HSE06 (partly with r2SCAN force constants) + T-matrix and Boltzmann transport predicts that F on C's site in 4H-SiC (space group P63mc) (4H polytype, hexagonal (h) C site, charge +3, no free-carrier scattering, 1e20 defects/cm³) (remark: the same calculation in r2SCAN missed its lab check on dopants that give free carriers; the defect's scattering is probably a little low; rough, as a distortion around the defect is nearly unstable) has a defect contribution to the mean phonon scattering rate at 2 THz of 0.80 ns⁻¹, a defect contribution to the mean phonon scattering rate at 3 THz of 14 ns⁻¹, a defect contribution to the mean phonon scattering rate at 4 THz of 240 ns⁻¹, a defect contribution to the mean phonon scattering rate at 6 THz of 31 ns⁻¹, a defect contribution to the mean phonon scattering rate at 8 THz of 100 ns⁻¹ and a defect contribution to the mean phonon scattering rate at 12 THz of 79 ns⁻¹. HSE06 (partly with r2SCAN force constants) + T-matrix and Boltzmann transport predicts that a substitutional Zn impurity (Zn_C) in cubic diamond (C) (q = +1, S = 3/2, without phonon–carrier scattering, n_def = 1×10²⁰ cm⁻³) (remark: the same calculation in r2SCAN missed its lab check on dopants that give free carriers; leaves out scattering by the defect's spin or reorientation; from a small supercell, whose images affect the defect strongly) has a defect contribution to the mean phonon scattering rate at 4 THz of 2.3 ns⁻¹, a defect contribution to the mean phonon scattering rate at 6 THz of 130 ns⁻¹, a defect contribution to the mean phonon scattering rate at 8 THz of 180 ns⁻¹, a defect contribution to the mean phonon scattering rate at 12 THz of 49 ns⁻¹, a defect contribution to the mean phonon scattering rate at 16 THz of 91 ns⁻¹ and a defect contribution to the mean phonon scattering rate at 24 THz of 110 ns⁻¹.